tetragonal bismuthyl bromide (P4/nmm, No. 129), +0.75% uniaxial strain along [100] by r²SCAN+D3(BJ) => E(ε) − E(0) 0.317 meV atom⁻¹, uniaxial stress (tension positive) 0.671 GPa
ordered GaSe0.5S0.5, two-dimensional structure, +1% uniaxial strain along a shortest lattice vector by PBE => E(ε) − E(0) 0.539 meV atom⁻¹, uniaxial stress (tension positive) 0.689 N/m
ordered FeGe0.5Si0.5 (P-6m2, No. 187), +3% biaxial strain in the (0001) plane, other dimensions held by MACE-MPA-0 (machine-learned potential) => E(ε) − E(0) 26.85 meV atom⁻¹, average in-plane normal stress (+ tensile, − compressive) 9.581 GPa
AgCuAl6 (P4/mmm), +0.8% biaxial strain in the (001) plane by EAM (force field) => E(ε) − E(0) 0.727 meV atom⁻¹, average in-plane normal stress (+ tensile, − compressive) 0.882 GPa
Fe7Pd (Cmmm), +2% uniaxial strain along [100], other dimensions held by EAM (force field) => E(ε) − E(0) 3.301 meV atom⁻¹, uniaxial stress (tension positive) 4.286 GPa
scandium zinc aluminum oxide (ScZnAlO4) (R3m, No. 160), +1.5% biaxial strain in the (0001) plane by rigid-ion Morse (force field) => E(ε) − E(0) 4.277 meV atom⁻¹, average in-plane normal stress (+ tensile, − compressive) 4.186 GPa
cubic double perovskite Ba2BiO6Ta, +0.8% biaxial strain in the (001) plane by PBE => E(ε) − E(0) 1.537 meV atom⁻¹, average in-plane normal stress (+ tensile, − compressive) 2.143 GPa
ruthenium niobium oxide (RuNbO4) (Cmmm, No. 65), +1.6% uniaxial strain along [100], other dimensions held by MACE-MPA-0 (machine-learned potential) => E(ε) − E(0) 3.188 meV atom⁻¹, uniaxial stress (tension positive) 5.379 GPa
yttrium indium nitride (YInN2) (P2_1/m, No. 11), +3% biaxial strain in the (010) plane by r2SCAN (remark: doubtful) => E(ε) − E(0) 22.13 meV atom⁻¹
hexagonal GST147 (P-3m1, No. 164), +3% biaxial strain in the (0001) plane, other dimensions held by rev-vdW-DF2 => E(ε) − E(0) 15.92 meV atom⁻¹, average in-plane normal stress (+ tensile, − compressive) 2.532 GPa
PtCu2 (C2/m), +3% biaxial strain in the (001) plane, other dimensions held by MEAM (force field) => E(ε) − E(0) 25.04 meV atom⁻¹, average in-plane normal stress (+ tensile, − compressive) 9.448 GPa
ordered SnS0.5Te0.5, two-dimensional structure, +1% biaxial strain in its plane by PET-OMat-S (machine-learned potential) => E(ε) − E(0) 1.996 meV atom⁻¹, mean in-plane stress (σ_xx + σ_yy)/2 (negative in compression) 0.640 N/m
Sr2RuSnO6 (I4/m), +1.5% uniaxial strain along [110] by MACE-MPA-0 (machine-learned potential) (remark: not the ground state) => E(ε) − E(0) 1.513 meV atom⁻¹, uniaxial stress (tension positive) 2.407 GPa
ordered In0.5Al0.5P0.5Sb0.5 (R3m, No. 160), -1% biaxial strain in the (0001) plane by CHGNet 0.3.0 (machine-learned potential) (remark: doubtful: it relaxed to a cell whose proportions differ from the given one's by over 8%) => E(ε) − E(0) 0.859 meV atom⁻¹, average in-plane normal stress (+ tensile, − compressive) -0.511 GPa
B1 indium(III) antimonide, +1.5% biaxial strain in the (001) plane, other dimensions held by SevenNet-l3i5 (machine-learned potential) => E(ε) − E(0) 4.583 meV atom⁻¹, average in-plane normal stress (+ tensile, − compressive) 1.622 GPa
intermetallic Ag2CuSn (Pmn2_1, No. 31), -0.8% biaxial strain in the (100) plane by MACE-MPA-0 (machine-learned potential) => E(ε) − E(0) 0.538 meV atom⁻¹, average in-plane normal stress (+ tensile, − compressive) -0.617 GPa